Simulation summary

Q: What does rev-vdW-DF2 give for Co(CO)3(NO) on Co/Si-terminated CoSi(100) with 13.7 preadsorbed Si atoms per nm² (supercell area of 1.17 nm²) (remark: an adsorbed state may be short-lived)?
A: The d(N–O) in the adsorbate is 1.43 Å.